Computed values

When B on C's site in 4H-SiC (space group P63mc) (4H polytype, charge +1, spin 1, on the quasi-cubic site of C, about Cs symmetry, nucleus: C with 4 Si at 1.89 to 1.90 Å, 3.08 Å from the atom with the most spin, mean of 2 alike) is calculated with PBEsol on HSE06 geometries (remark: the ground state is unsure), the isotropic HFCC for ¹³C is 4.17 MHz, the ¹³C anisotropic hyperfine parameter b (A∥ = a + 2b) is 4.11 MHz and the spin density integrated over the atom's Voronoi cell is 0.092 electrons.